Simulation summary

formula & symmetry & case & theory & remark & result \\
\hline
AgMg2AlS4 & Pmn21 & - & HSE06 & - & calculated smallest direct band-gap energy Eg,dir 3.91 eV; calculated band gap including spin-orbit coupling 3.82 eV \\
Zn3In2F8 & #166 & - & r²SCAN & - & magnetization M 0.00 μB/atom \\
MgB & #166 & rich: Mg & r²SCAN & - & γ (most stable face and termination, Mg-rich limit) 0.74 J/m2; Mg-rich-limit work function ϕ of the energetically favoured termination of the easiest-to-form face 3.95 eV \\
SbSiTe3 & #148 & neutral Si vacancy defect, silicon chemical potential at its upper limit & r²SCAN+rVV10 & - & defect formation energy 0.80 eV \\
Ga2SnTe & I-42d & - & r²SCAN & no self-trapped carrier was found & STH binding energy 0.00 eV \\
ZnIn2SnO6 & #146 & Mg-on-Sn substitution & the study of a defect in DD-RSH-CAM (with r²SCAN's lattice and size correction) & - & EC − ED (DD-RSH-CAM) 2.69 eV; acceptor charge transition level (CTL) of the defect above EV in DD-RSH-CAM 2.43 eV; min(ET − EV, EC − ET) for the deepest defect level in DD-RSH-CAM 1.73 eV \\
Ba2CoF6 & Cmce & - & r²SCAN & - & maximum local magnetic moment 2.55 Bohr magnetons; net magnetization 0.00 T; E(lowest non-FM order) − E(FM) -36 meV per magnetic atom \\
LaAlH6 & #166 & - & HSE06 & - & V/N 9.6 A^3/atom \\